When an ultrathin sheet of Mg₂Al₂Se₃Te₂ [P3̄m1] (2-layer slab) is calculated with HSE06+D3, the cleavage energy is 0.18 J/m².

When the (1 0 0) surface of ordered In₀.₈Ga₀.₂P [I4̄] (film thickness 9.1 Å) is calculated with DFT (r2SCAN), the ionization potential is 4.74 eV.

When Mo2CrMn3 [R-3m] is calculated with BLYP, the density of states within about 0.4 eV of the Fermi level is 1.360 states/eV per atom.

We ran hybrid DFT (HSE06) on the neutral point defect Hᵢ in Zr₆CoSe₂ [P31m] (27-site supercell, all Δμ = 0 relative to the elemental phases) (remark: doubtful: it includes the strain energy of another functional's geometry) and found that its formation energy is -0.27 eV.

When the neutral point defect Oᵢ in ordered Mg₀.₅Zn₀.₅Se [Cm] (24-atom simulation cell) is calculated with PBE0, the computed widest gap near the Fermi level is 3.455 eV and the computed gap between filled and empty levels is 3.455 eV.

We ran r2SCAN+D3(BJ) on the neutral point defect Iᵢ in BeCu₂I₄ [I4̄2m] (35-site supercell, all Δμ = 0 relative to the elemental phases) (remark: doubtful: it includes the strain energy of another functional's geometry) and found that its formation energy is 1.83 eV.

When the (100) surface of K2HOBr [P21/m] (6.3 Å film) is calculated with DFT (r2SCAN), the surface energy is 0.22 J/m².

We ran rev-vdW-DF2 on SnB₂O₃F₂ [Cm] and found that its volume is 10.4 Å³ per atom.

When the (1 0 0) surface of Zn₂ZrF₈ [C2/m] (film thickness 9.4 Å) is calculated with DFT (PBEsol), the ionization potential is 8.20 eV.

Experiment gives CoAl (Pm-3m) a band gap of 0 eV (metallic, no gap). When CoAl [P3m1] is calculated with r2SCAN+rVV10, the computed band gap is 0.00 eV.

When Nb₃W₅ [Im3̄m] is calculated with r2SCAN+SOC, the density of states within about 0.4 eV of the Fermi level is 0.493 states/eV per atom.

When the (1 0 0) surface of RbZnInAs₂ [C2/m] (film thickness 6.7 Å) is calculated with HISS, the ionization potential is 4.02 eV.